[SevenNet-l3i5 (machine-learned potential)] TiMo in Cmmm, (1 0 0) surface plane, d_slab = 14.3 Å: surface formation energy = 2.1 J/m²
[PET-OMat-S (machine-learned potential)] ordered Ga0.5Al0.5N in P3m1, neutral Al on the Ga site (AlGa), (0001) biaxial strain ε = -2%, 36-atom cell, relative to the pure elements: defect formation enthalpy ΔHf = -2.0 eV
[r2SCAN] Zr6CN5 in P-3m1, neutral Zr vacancy (site 3 of 3), 36-atom cell: density of states within about 0.4 eV of the Fermi energy = 0.264 states/eV per atom
[PBEsol] ErTaO4 in I-4m2, (1 0 0) surface plane, d_slab = 4.0 Å: E_vac − E_VBM = 6.2 eV
[PBE] Hf3Si3N8 in R3, neutral N-site vacancy (VN) (next to 3 Si), 28-atom simulation cell: total magnetic moment per cell = 0.999 μ_B, largest local spin magnetic moment μ_spin = 0.074 μ_B
[PBEsol] Sb, slab cut parallel to the (0001) plane, ~11 Å thick, outermost Sb replaced by As (remark: doubtful): density of states within about 0.2 eV of the Fermi energy = 0.169 states/eV per atom
[r2SCAN+rVV10] TiMo3Te8 in Pm, 2D slab, 2-layer-thick film: calculated bandgap = 0.0 eV
[PBE+rVV10L] Ni2B in I4/mcm, (101) surface, 4.8 Å film: calculated bandgap = 0.0 eV [expt.: bulk Ni2B (I4/mcm): band gap = 0 eV (metallic, no gap)]
[LDA] ordered MoTe1.5S0.5 in Cm, 2D slab, number of layers: 1 (remark: doubtful): CBM depth below vacuum = 3.8 eV
[revPBE] scheelite-type YVO4, (0 0 1) surface plane, d_slab = 5.7 Å: E_vac − E_VBM = 7.1 eV
[r2SCAN] GaBSb2 in R3m, Sn substitutional on Sb (SnSb) (next to 3 B and 1 Ga), substituted fraction x = 1/14: density of states within about 0.4 eV of the Fermi energy = 0.099 states/eV per atom
[WC] K2PdCl4 in P4/mmm, neutral Cl-site vacancy (VCl), 28-atom simulation cell: total magnetic moment per cell = 1 μ_B, largest local spin magnetic moment μ_spin = 0.644 μ_B
[PBEsol] MgCd2Zn5O8 in P3m1, neutral Zn-site vacancy (VZn) (site 3 of 5), 48-atom simulation cell: average outward displacement of the defect's nearest neighbors = 0.288 Å, largest displacement of a host atom = 0.300 Å
[PBE] CdMnS2 in R3m: calculated maximum bandgap in the neighbourhood of the Fermi energy = 0.516 eV, calculated energy separation between the highest filled and lowest empty states = 0.516 eV [expt.: Mn0.5Cd0.5S (alloy): optical gap = 2.24 eV (powder, direct-gap plot, (αhν)^2, diffuse reflectance Tauc plot)]
[PBEsol] Li3FeN2 in C2/c, Cu substituting for Li (next to 2 Fe, 4 Li and 4 N), 1 in 12: density of states within about 0.4 eV of the Fermi energy = 0.388 states/eV per atom, near-EF spin polarization = -28.91 %, total magnetic moment per cell = 3.293 μ_B, largest local spin magnetic moment μ_spin = 0.877 μ_B
[PBE+D3(BJ)] W3S4Se2 in Cm: average layer spacing d_avg = 6.152 Å